1. Hg2BeF4 [P2/c]: r²SCAN B_0 48 GPa
2. PtSc₂As [Cmcm]: r²SCAN B_0 107 GPa
3. ScGe [Cmcm]: PBEsol B_0 99 GPa
4. Mo₂TaC₃ [P6₃/mmc]: PBEsol B_0 355 GPa